According to rev-vdW-DF2, Hf(MeCp) adsorbed on Hf/N-terminated HfN(100) has a shortest interfacial Hf–N bond, adsorbate Hf to surface N of 2.12 angstrom, a shortest adsorbate-surface Hf-Hf bond length of 3.12 angstrom, a longest Hf-C bond length in the adsorbate of 2.54 angstrom and a maximum C-C bond length within the adsorbate of 1.50 angstrom.

According to vdW-DF2, HfCp(NMe2)3 adsorbed on bare β-Mo2N(001) (molecular adsorption, coverage 0.69 nm⁻²) (remark: partly dissociated, with a bond stretched by over 18%; the surface is metastable, as it has a lower form) has a closest bonding distance of adsorbate Hf to surface N of 2.39 angstrom.